| compound | method | remark | k_hop per path along the easiest direction (T = 25 °C) [s⁻¹] | k_hop per path along the easiest direction (T = 100 °C) [s⁻¹] | k_hop per path along the easiest direction (T = 250 °C) [s⁻¹] | k_hop per path along the easiest direction (T = 400 °C) [s⁻¹] |
|---|---|---|---|---|---|---|
| single ruthenium adatom on ruthenium (0001) with cobalt on a quarter of the top-layer lattice sites | transition-state theory on PBEsol | not checked against measurements; the added element's arrangement is assumed | 44 | 6900 | 2.2e+06 | 5.3e+07 |
| individual ruthenium adatom on a two-monolayer pseudomorphic tungsten film on Mo(110) | transition-state theory on PBEsol with r²SCAN+rVV10's prefactor | not checked against measurements; the added element's arrangement is assumed | 0.0021 | 2.1 | 5500 | 440000 |
| single Ru adatom on one pseudomorphic layer of Pd grown on Cu(100) | transition-state theory on r²SCAN+rVV10 | not checked against measurements; the adatom is metastable, as it's lower once it enters or rearranges the surface; the adatom is partly embedded, or the surface buckles under it; probably depends on the cell's size; the added element's arrangement is assumed | 3100 | 210000 | 2.4e+07 | 3.4e+08 |
| single Ru adatom on one pseudomorphic layer of Mo grown on Ta(110) | transition-state theory on RPBE with r²SCAN+rVV10's prefactor | not checked against measurements; the added element's arrangement is assumed | 8.9 | 1800 | 760000 | 2.2e+07 |